[HSE12s] InSb2Se [P-1, no. 2]: calculated band gap = 0.00 eV
[v2-sregTM] SnAg2MgTe4 [Ama2, no. 40]: calculated band gap = 0.32 eV
[DD-RSH-CAM] PN2Br5 [P1, no. 1]: calculated band gap = 3.52 eV
[MS0] CrHfZrC [P-6m2, no. 187]: calculated band gap = 0.00 eV
[rev-vdW-DF2] LiBiO2 [P21/m]: calculated band gap = 2.19 eV
[mBJ] Mg3ZnS3Te [Pm]: calculated band gap = 3.23 eV
[DD-r2SCANH] C10H2Cl2O2S2 [C2/c, no. 15]: calculated band gap = 2.44 eV
[HSE06] CoGeOS [P4/nmm, no. 129]: calculated band gap = 0.00 eV